When an N vacancy with added F near the interface of Si3N4 on Si(001) (3.7 Å into the amorphous Si3N4 from interface 1) is calculated with r²SCAN (remark: one site in one model; not checked against measurements), the E<sub>b</sub> (>0 bound) vs. interstitial F at 4.5 Å in a-Si<sub>3</sub>N<sub>4</sub>, E<sub>F</sub> = E<sub>VBM</sub>(Si) is 2.08 eV, the binding energy of F relative to an interstitial F 4.5 Å into the amorphous Si<sub>3</sub>N<sub>4</sub>, E<sub>F</sub> at midgap of Si (positive = bound) is 1.85 eV and the F passivation (binding) energy vs. interstitial F at 4.5 Å depth in amorphous Si<sub>3</sub>N<sub>4</sub>, E<sub>C</sub> − E<sub>F</sub> = 0 in Si, positive if bound is 1.23 eV.